Calculated properties

Au3TaSe3S (R3m) | r²SCAN | transverse speed of sound in a polycrystal: 1.474 km/s | elastic Debye temperature: 162.1 K